the reaction Ru(cymene)* → Ru* + cymene* on Ru(10-15), cymene: p-cymene / rev-vdW-DF2 (remark: DFT didn't follow the whole path; an earlier saddle may be higher) / TS Ru···C distance (bond cleavage): 3.70 Å / modulus of the imaginary harmonic frequency of the transition structure on a rigid slab: 48 cm⁻¹ / total net Bader charge of the adsorbed species in the TS geometry: -0.24 e / zero-point energy correction to the forward activation energy: -0.04 eV